Ba2AgZn4Si3 in #115 was studied in r2SCAN, where its average imaginary part of the interband relative permittivity (800–2500 nm) equals 22. Within r2SCAN, Ba3Pt8In in R3m is found to have an average imaginary part of the interband relative permittivity (800–2500 nm) of 25. NdMgSn in #139 was studied in r2SCAN, where its average imaginary part of the interband relative permittivity (800–2500 nm) equals 22. La4RhSe3 in Cmmm was studied in r2SCAN+rVV10, where its average imaginary part of the interband relative permittivity (800–2500 nm) equals 13. Sc4Ni2InGe4 in #12 was studied in r2SCAN, where its average imaginary part of the interband relative permittivity (800–2500 nm) equals 29. Within r2SCAN+rVV10, Ta2IrS6 in #12 is found to have an average imaginary part of the interband relative permittivity (800–2500 nm) of 6.8. Within r2SCAN, Sr3Au4P2 in #12 is found to have an average imaginary part of the interband relative permittivity (800–2500 nm) of 3.7. IrS2 in #12 was studied in r2SCAN, where its average imaginary part of the interband relative permittivity (800–2500 nm) equals 12. Within r2SCAN, LaZn3Ga in #107 is found to have an average imaginary part of the interband relative permittivity (800–2500 nm) of 27. Within r2SCAN+rVV10, Pr2Co2I in #194 is found to have an average imaginary part of the interband relative permittivity (800–2500 nm) of 18. Within r2SCAN, Sc6Ge2AsSe3 in #12 is found to have an average imaginary part of the interband relative permittivity (800–2500 nm) of 7.7. Within r2SCAN, MgAuGe in #216 is found to have an average imaginary part of the interband relative permittivity (800–2500 nm) of 12.